First-principles data

| Compound | Space group | System | Theory | Remark | Result |
|---|---|---|---|---|---|
| PbIn2Se2Te2 | I-4m2, #119 | - | MACE-MPA-0 (machine-learned potential) | - | atomic volume 32.1 Å^3/atom |
| MgHgZnSe3 | P6_3mc, #186 | under an applied pressure of 6 GPa | DFT-r2SCAN | - | electron band mass 0.11 m_0 |
| Ca2ZrSnS6 | P2_1/c, #14 | - | HSE06@PBE | - | calculated minimum direct band gap 1.585 eV |
| Sc2BiSbO8 | Cmmm, #65 | - | DFT-PBEsol | - | harmonic mean of the directional hole effective masses 1.641 m_0; Hill-averaged shear modulus G_H 81.91 GPa; Hill-averaged Young's modulus 212.1 GPa; Voigt-Reuss-Hill Poisson ratio ν_VRH 0.295; longitudinal wave speed c_L in a polycrystal 6.777 km/s |
| MoSi2-type Au2Al | I4/mmm | - | OFR2 | - | atomic volume 16.2 Å^3/atom |
| Zr5Ru4Co | P4/mmm, #123 | - | MS0 | doubtful | density of states within about 0.2 eV of the Fermi energy 0.400 states/eV per atom |
| ordered Cd0.75Mg0.25S0.5Te0.5 | Pmm2, #25 | +1.6% (100) biaxial strain, out-of-plane dimension fixed | BLYP+D3 | - | harmonic mean of the directional hole effective masses 0.273 m_0; ΔE vs. the undeformed cell 5.240 meV/atom; average in-plane stress (σ_xx + σ_yy)/2 (tensile > 0) 1.707 GPa |
| Na2TeF6 | P312, #149 | - | HSE06+BSE | - | binding energy E_b of the lowest-energy direct exciton 1.896 eV; lowest dipole-allowed exciton energy 3.063 eV; strong-absorption edge at α = 10 × 10⁴ cm⁻¹ 2.947 eV; reflectivity R(λ = 589 nm) 6.749 %; refractive index at 589 nm 1.702 |